The reaction CoCp(CO)2 → Co(C5H5)(CO)* + CO* (dissociative adsorption) on unpassivated Ru(0001) surface (1.01 nm² surface cell) was studied in rev-vdW-DF2//r²SCAN+rVV10 (remark: not checked against measurements), where its reaction energy (from the separated reactants to the product) equals -3.65 eV and its reaction energy (from the separated reactants to the product, at the best site found) equals -3.76 eV.
The reaction O-H* + Hf(OtBu)4 → O-Hf(OtBu)3* + tBuOH (Hf(OtBu)4 = tetrakis(tert-butoxo)hafnium) at a full inhibitor layer of bis(dimethylamino)dimethylsilane (bound by SiMe2(NMe2)2 + H* → SiC4H12N* + C2H7N; 2.1 per nm²), less one molecule per cell, on amorphous SiO2 with 4.1 OH per nm² (1.45 nm² cell, gas at 10 Pa) was studied in transition-state theory on optB88-vdW//r²SCAN+rVV10 (remark: not checked against measurements; one patch of a glass that a learned potential made; the reference layer relaxed to a lower form; the slab has a lower form; with estimated vibrations), where its log10 of the reverse rate constant in s⁻¹ (250 °C) equals 9.6, its Arrhenius activation energy of desorption of the gaseous product (250 °C) equals 0.28 eV, its log10 of the rate constant of desorption of the gaseous product in s⁻¹ (250 °C) equals 11.8 and its log10 of the reaction probability per collision (250 °C) equals -0.8.
Within r²SCAN+rVV10, the reaction [C5H7O2]* + TiCl4 → Cl* + [C5H7O2]TiCl3 at a full inhibitor layer of acetylacetone (enol) (bound by Hacac + NH2* → C5H7O2* + NH3; 3.4 per nm²) on amorphous Si3N4 with 4.3 NH2 and 4.3 NH per nm² (1.16 nm² cell) (remark: one patch of a glass that a learned potential made; the slab has a lower form) is found to have a reacting Ti-O distance at the transition state of 3.78 Å, a reacting Cl-Si distance at the transition state of 2.86 Å, a reacting Ti-Cl distance at the transition state of 2.53 Å and a reacting O-Si distance at the transition state of 3.50 Å.
Within r2SCAN meta-GGA, an O atom (bonded to 1 In, 1 Ga and 2 Zn; 2.47 Å from the defect) at interstitial H (charge -1; as a hydroxyl; nearest metals In at 2.5 Å, Zn at 2.6 Å, In at 2.6 Å, Ga at 2.8 Å and Zn at 2.8 Å) in amorphous InGaZnO4 quenched at 3 K/ps (remark: such values missed their lab check; a learned potential made the glass; it may ionize in a larger cell; metals trap two of the electrons, and in HSE06 such forms are almost never as stable as charge +1) is found to have a quadrupole coupling C_Q of ¹⁷O of 3.23 MHz and a field-gradient asymmetry η of 0.64.
Within r²SCAN+rVV10, the reaction ZrCl4 → ZrCl3* + Cl* at a full inhibitor layer of aniline (bound by aniline → C6H6N* + ½ H2; 2.0 per nm²), less one molecule per cell, on clean (110) facet of W (1.48 nm² supercell) is found to have a reacting Zr-Cl distance at the transition state of 3.27 Å, a reacting Zr-W distance at the transition state of 3.12 Å and a reacting Cl-W distance at the transition state of 2.49 Å.
Within r²SCAN+rVV10, Dy-doped wurtzite GaN with Dy on 8.33% of cation sites (fully relaxed Ga44Dy4N48 supercell, one special quasi-random structure) is found to have a mean Bader charge of Ga of 1.65 e, a mean Bader charge of Dy of 1.91 e and a mean Bader charge of N of -1.68 e.
A Si atom (in C4H13NSi2; bonded to N and 2 C, and to Ir of the surface; one of 2 alike) of reacted SiMe3(NHSiMe3) (split into C4H13NSi2 (on Ir) and 2 × CH3 (on Ir)) on uncovered (111) face of iridium (surface coverage 0.98 nm⁻²) was studied in RPBE ΔSCF on r²SCAN+rVV10 geometries (remark: its lab check passed, but had no case like this; other products may be lower), where its core-level Si 2p3/2 binding energy (from the Fermi level, calibrated to one measured line) equals 100.30 eV.
The reaction SiH4(g) + H* → SiH3* + H2(g) (exchange with a surface group; the molecule's Si atom gives one of its own H atoms to the leaving group, and takes the surface's) at a surface Si atom at a step's edge on hydrogen-covered silicon (001)-2×1 surface containing nonrebonded SB steps (4.73 nm² surface cell) was studied in ωB97M-V//r²SCAN+rVV10 (remark: not checked against measurements; a lower path may exist), where its activation barrier (from the adsorbed state) equals 2.48 eV, its transition-state energy (relative to the separated reactants) equals 2.24 eV, its reverse barrier (from the adsorbed products) equals 2.25 eV and its overall barrier (largest rise from any state to a later one, desorption included) equals 2.48 eV.
the gas-phase reaction ZrCl(OH)3 → Zr(OH)3 + Cl was studied in ωB97M(2)//PBE0-D3(BJ) (remark: not checked against measurements), where its bond dissociation enthalpy at 298 K equals 493.6 kJ/mol.
the gas-phase dissociation Ru(CO)4(PMe3) → Ru(CO)3(PMe3) + CO was studied in r²SCAN-D4//ωB97X-D3(BJ) (remark: not checked against measurements), where its bond dissociation energy at 0 K equals 1.66 eV.
Within transition-state theory with Eckart tunneling on PW6B95-D3(BJ)//ωB97X-D3(BJ), the gas-phase reaction Ru(C2H5)Cp(CO) + SiH3OH → RuH(OSiH3)(C2H5)Cp(CO) (second reactant: a molecular model of a lone silanol, in its smallest model; surface modeled: silica) (remark: not checked against measurements) is found to have a log10 of the rate constant in cm³ molecule⁻¹ s⁻¹ (100 °C, high-pressure limit) of -27.0, a log10 of the rate constant in cm³ molecule⁻¹ s⁻¹ (200 °C, high-pressure limit) of -24.6, a log10 of the rate constant in cm³ molecule⁻¹ s⁻¹ (300 °C, high-pressure limit) of -22.9 and a log10 of the rate constant in cm³ molecule⁻¹ s⁻¹ (400 °C, high-pressure limit) of -21.7.
Within ωB97M-V/SMD//B3LYP-D4 with no outer waters, the uncharged aqueous species [Co(C2O4)(H2O)4] (octahedral, quartet, ligand bound by 2 carboxyl O; ligand, in any protonation state: oxalate) is found to have a HOMO energy of -9.440 eV, a LUMO energy (may be a diffuse state) of 0.526 eV, a continuum solvation energy of -352.4 kJ/mol and a dipole moment of 27.79 D.